Calculations on the oxygen-vacancy complex with 2 fluorine atoms near the interface of SiO2-capped 4H-SiC(11-20) (within non-crystalline SiO2, 0.6 Å from interface no. 1) with HSE06 (remark: one site in one model; its rebonding leaves an atom further out short of a bond) yield a net spin polarization N↑ − N↓ in charge state +1 of 1 μB and a peak single-atom spin from Hirshfeld population analysis, on C, in the +1 charge state of 0.60 μB.